HSE06 hybrid DFT gives the N-N pair (N_{B}–N_{B}) in hexagonal boron nitride (at the measured lattice, charge -1, spin 1/2, about C1 symmetry, nucleus: B with 3 N at 1.46 to 1.49 Å, 2.5 Å from the atom with the most spin) (remark: a lower, rearranged state exists; in a test radical the isotropic part was over 25% off the all-electron value) an isotropic ¹¹B hyperfine coupling constant of 10.5 MHz and a b(¹¹B) (A∥ = a + 2b) of 1.68 MHz.